Simulation summary

## amorphous multicomponent oxide with In, Ga and Zn cations in a mole ratio of 1:3:6, O atom (bonded to 2 Ga and 1 Zn; 3.31 Å from the defect) at an O vacancy (charge 0; the missing O was bonded to 1 Ga and 3 Zn; nearest metals Zn at 1.5 Å, Ga at 2.2 Å, Zn at 2.4 Å, Zn at 2.6 Å and Ga at 3.1 Å)
r2SCAN results
remark: not checked against measurements; a learned potential made the glass; it may ionize in a larger cell; with the core hole its sign may differ
ΔEB(O 1s, initial state) with respect to the pristine-film O average: -0.19 eV
initial-state O 1s core-level shift (CLS) from the same atom's binding energy in the pristine structure: -0.10 eV